formula  space group  method  remark  ΔHf [eV atom⁻¹]
Hf3RhNi2Al3  P-62m  r²SCAN  -  -0.73
Ni2CoAl4  R-3m  SOGGA  doubtful: it includes the strain energy of another functional's geometry  -0.17
MgLiCuSiSTe3  P1  r²SCAN  -  -0.66
SrGeBr6  Fm-3m  r²SCAN-L  -  -1.09
Y3Co2Pb3  C2/m  MACE-MPA-0 (machine-learned potential)  -  -0.28
ordered SnS1.5Te0.5  P3m1  HSE06+D3(BJ)  -  -0.44
TaRhCu2Ni2  Imm2  PET-OMat-S (machine-learned potential)  -  -0.19
ScInGa2N4  P4/mmm  PET-MAD-S 1.6 (machine-learned potential)  -  -0.53
Y4OTe5  C2/m  GGA-PBEsol  -  -1.46
CO2  Pa-3  RPA@r²SCAN  -  -1.38
Ge5MoRh4  P4/mmm  r²SCAN  -  -0.19
Ba2CaScTi2O9  P-3m1  MACE-MPA-0 (machine-learned potential)  -  -3.14